DFT results

1. calcium lanthanum silicide (Ca2LaSi6) (P6/mmm): OFR2 (remark: doubtful) near-Fermi-level density of states (DOS, window half-width ≈ 0.2 eV) 0.549 states/eV per atom